Computed values

Within r2SCAN, Ni9Sn2Te in P4/mmm is found to have an unscreened plasma frequency of 2.78 eV, a Fermi velocity v$_{F}$ (rms) of 2.49 ×10⁵ m/s, a resistivity–mean free path product (ρλ) of 17.1 ×10⁻¹⁶ Ω m², a minimum plasma frequency of 1.91 eV, a max. plasma freq. of 3.12 eV and a figure of merit ρλ along the optimal transport axis of 13.4 ×10⁻¹⁶ Ω m².
Within r2SCAN, Mn$_{2}$WSe$_{4}$ in P1 is found to have an elastic constant C$_{45}$ of 0.8 GPa, an elastic constant C$_{46}$ of 0.0 GPa and an elastic constant C$_{56}$ of 0.4 GPa.
Sr$_{2}$Zn$_{4}$Ge$_{3}$Bi in P$\bar{4}$m2 was studied in r2SCAN, where its resistivity–mean free path product along the worst axis equals 256 ×10⁻¹⁶ Ω m².
FrHF$_{2}$ in I4/mcm was studied in r2SCAN, where its density of states effective mass for electrons equals 0.43 m₀, its N$_{c}$ at room temperature equals 7.1e+18 cm^-3, its energy separation to the next conduction band equals 1.89 eV, its m$_{h}$* equals 3.4 m₀, its hole density-of-states effective mass equals 3.1 m₀ and its effective valence band density of states (300 K) equals 1.3e+20 cm^-3.